Calculated properties

Compound & Symmetry & Case & Functional & Result \\
\hline
MgPbSSe & P2/m & - & PBEsol & average distance d_avg from Mg to the 6 nearest atoms 2.711 Å \\
SrGa6 & P4/mmm & substitutional Hg impurity at the Ga site (3-fold site), 1/24 substitution & LDA (VWN) & electronic DOS in a window of about ±0.4 eV centered on the Fermi energy 0.311 states/eV per atom \\
Sr3Zn2Ga & P-3m1 & - & PBEsol & average volume per atom 28.0 Å3/atom \\
Mg5Zn3O8 & P3m1 & Li substituting for Mg (site 1 of 5), 1 in 15 & HSE06 & calculated maximum gap around the Fermi energy 3.106 eV; calculated E_gap (HOMO-LUMO) 0.229 eV; M_tot per cell 1 μB; max. atomic spin moment m_s 0.224 μB \\